{"compound": "Co2B", "space_group": "Pnma", "method": "r2SCAN", "r²SCAN-calculated μ_0M_s [T]": 0.97, "anisotropy field μ0H_A (self-consistent r2SCAN) [T]": 2.2, "theoretical limit of the maximum energy product (self-consistent r2SCAN) [kJ/m³]": 186, "dimensionless magnetic hardness calculated self-consistently with r²SCAN": 1.07}
{"compound": "IrCo4Y", "space_group": "P-6m2", "method": "r2SCAN", "r²SCAN-calculated μ_0M_s [T]": 1.01, "anisotropy field μ0H_A (self-consistent r2SCAN) [T]": 59.3, "theoretical limit of the maximum energy product (self-consistent r2SCAN) [kJ/m³]": 203, "dimensionless magnetic hardness calculated self-consistently with r²SCAN": 5.41}
{"compound": "Al4Co2Mn", "space_group": "R-3m", "method": "r2SCAN", "r²SCAN-calculated μ_0M_s [T]": 0.00}
{"compound": "Al3Fe2Si", "space_group": "Fd-3m", "method": "r2SCAN", "r²SCAN-calculated μ_0M_s [T]": 0.00}
{"compound": "Os3Fe9Mn4Nb4Ge4", "space_group": "R3", "method": "r2SCAN", "r²SCAN-calculated μ_0M_s [T]": 1.15}
{"compound": "L10 NiCo", "method": "r2SCAN", "r²SCAN-calculated μ_0M_s [T]": 1.42}
{"compound": "Cr3S4", "space_group": "I4_1/amd", "method": "r2SCAN", "r²SCAN-calculated μ_0M_s [T]": 0.92}
{"compound": "CoIr2Sb", "space_group": "I4/mmm", "method": "r2SCAN", "r²SCAN-calculated μ_0M_s [T]": 0.43, "anisotropy field μ0H_A (self-consistent r2SCAN) [T]": -23.3, "theoretical limit of the maximum energy product (self-consistent r2SCAN) [kJ/m³]": 0, "dimensionless magnetic hardness calculated self-consistently with r²SCAN": 0.00}
{"compound": "Fe7WC", "space_group": "I-4m2", "method": "r2SCAN", "r²SCAN-calculated μ_0M_s [T]": 1.80}
{"compound": "GaIr2Os2Mn7", "space_group": "I-4m2", "method": "r2SCAN", "r²SCAN-calculated μ_0M_s [T]": 0.20}
{"compound": "ReFe4", "space_group": "Fmmm", "method": "r2SCAN", "r²SCAN-calculated μ_0M_s [T]": 0.00}
{"compound": "Fe4WSiB2", "space_group": "I4/mcm", "method": "r2SCAN", "r²SCAN-calculated μ_0M_s [T]": 0.00}
{"compound": "FeMnO3", "space_group": "P-1", "method": "r2SCAN", "r²SCAN-calculated μ_0M_s [T]": 0.23}